Computed values

HfAl4C4 (P-3m1) by r2SCAN -> arithmetic mean of the phonon frequencies 446 cm⁻¹, Debye temperature from the mean phonon frequency 857 K, maximum phonon gap 20 cm⁻¹, E_ZPE 83.0 meV atom⁻¹, specific heat at constant volume at 298 K 0.456 J/(g K)
palladinite (PdO) by r2SCAN -> first moment of the normalized palladium partial phonon density of states 196 cm⁻¹, first moment of the normalized oxygen partial phonon density of states 506 cm⁻¹